HSE12s run on (110) Ta5W4Al surface [P4/mmm], 6.9 Å film (remark: doubtful: it includes the strain energy of another functional's geometry) finished: E_surf = 3.1 J/m2
hybrid DFT (HSE06) run on Fe2Al, (0001) surface slab, about 10 Å thick ({111} on the underlying cubic axes) finished: density of states within about 0.2 eV of the Fermi energy = 0.298 states/eV per atom, DOS spin polarization near E_F = -0.80 %, largest atomic spin magnetic moment = 2.938 Bohr magnetons
DFT (PBEsol) run on RuIrO4 [I41md] finished: lowest zone-center optical phonon frequency (negative if imaginary) = 187.8 cm^-1
DFT (r2SCAN) run on Pb3SSeTe [P3m1], Bi substituting for Se (site 2 of 2), 1 in 6 finished: cell parameter a = 4.412 Å, lattice parameter c = 21.62 Å, average bond length at the dopant site (6 nearest neighbors) = 3.174 Å, relative change in volume per atom = 0.662 %
DFT (PBEsol) run on Ca4Bi2Sb [I-42d], point defect Cd_Bi, 1 in 8 finished: density of states within about 0.4 eV of the Fermi energy = 0.412 states/eV per atom
PET-OMat-S (machine-learned potential) run on CrRh2Sn [P4/mmm], point defect Ru_Rh, 1 in 16 finished: ΔE_sub = 0.7 eV
hybrid DFT (HSE06) run on K4CdBi2 [R-3m], (11-20) surface, 6.1 Å film finished: calculated band gap = 0.9 eV
DFT (r2SCAN) run on KSrSb [P63/mmc] finished: formation enthalpy = -1.0 eV per atom
DFT (PBEsol) run on PdAuCu4Al6 [I4/mmm] (remark: doubtful) finished: density of states within about 0.4 eV of the Fermi energy = 0.238 states/eV per atom
DFT (PBEsol) run on Ti4AgIn3 [Fmmm], point defect Cd_In (next to 4 Ag and 8 Ti), 1 in 12 finished: ΔE_sub = 0.5 eV
DFT (PBEsol) run on Sr2ScTiO6 [C2/m], neutral point defect O_i, 30-atom cell finished: density of states within about 0.4 eV of the Fermi energy = 0.447 states/eV per atom, M_tot per cell = 0.000 Bohr magnetons, largest atomic spin magnetic moment = 0.000 Bohr magnetons
DFT (r2SCAN) run on Sr3Li2AuSn3 [R32] finished: cell volume per atom = 28 Å3/atom
DFT (r2SCAN) run on BaRhAl6 [P4/mmm], neutral point defect Va_Al (next to 3 Al and 2 Rh), 32-atom cell finished: density of states within about 0.4 eV of the Fermi energy = 0.406 states/eV per atom
DFT (PBEsol) run on Zr3CuP [Cmcm] finished: calculated band gap = 0.0 eV
DFT (LDA) run on Li2ZnGeS4 [Pc], point defect Bi_Ge, 1 in 4 (remark: doubtful: it includes the strain energy of another functional's geometry) finished: ΔE_sub = 1.8 eV
hybrid DFT (HSE06) run on Ca6Ag5PdAl9 [P-1], middle pair (remark: doubtful: it includes the strain energy of another functional's geometry) finished: pair association energy (negative favors association) = -0.120 eV